Computed values

amorphous InGaZnO₄ with a low mass density of 5.24 g cm⁻³, O atom (bonded to 2 In and 1 Ga at 1.81 to 2.10 Å), melt-quench model no. 5, without defects by r²SCAN (remark: such values missed their lab check; a learned potential made the glass; the sign means little, as η is near 1) -> electric quadrupole coupling constant C_Q of the O-17 nucleus -4.12 MHz, EFG tensor asymmetry 0.97
amorphous In-Ga-Zn oxide (In:Ga:Zn = 2:1:1), O atom (bonded to 3 In and 1 Ga; 2.90 Å from the defect) at an O vacancy holding one H (charge +1; as H on metal; the missing O was bonded to 2 In and 1 Ga; nearest metals In at 2.1 Å, In at 2.1 Å, Ga at 2.8 Å, Zn at 3.7 Å and Ga at 3.9 Å) by LAK on r2SCAN geometries (remark: such values missed their lab check; a learned potential made the glass; includes a lasting rearrangement of the glass) -> electric quadrupole coupling constant C_Q of the O-17 nucleus -1.83 MHz